Calculated properties

Formula  Space group  System  Functional  Result
TiTa3  Cmmm  -  DFT-PBEsol  density ρ 14.11 g/cm^3; average nearest-neighbour interatomic distance 2.817 angstrom; unit-cell parameter a 3.279 angstrom; unit cell dimension b 4.595 angstrom; c-axis length 9.231 angstrom; average Ta-site bond length (8 nearest neighbors) 2.829 angstrom
ordered Mg<sub>0.5</sub>Zn<sub>0.5</sub>O  P-6m2  -  PBEsol on HSE06 bands + spin-orbit coupling  orientation-averaged electron mobility at 300 K 218.4 cm² V⁻¹ s⁻¹; basal-plane electron mobility at 300 K 229.4 cm² V⁻¹ s⁻¹; electron mobility parallel to c at 300 K 196.4 cm² V⁻¹ s⁻¹; electron mobility (strain-plane average, 300 K) 229.4 cm² V⁻¹ s⁻¹; 300 K electron mobility, perpendicular to the plane of strain 196.4 cm² V⁻¹ s⁻¹
Cu1 Li2 Sn1  F-43m  -  rVV10  electronic density of states near the Fermi level (within about 0.2 eV) 0.269 states/eV per atom; mean Fermi velocity ⟨v<sub>F</sub>⟩ 9.738 10⁵ m/s
CsCl-type LaCd  Pm-3m  under 2 GPa pressure  revTPSS  calculated VBM–CBM gap 0.00 eV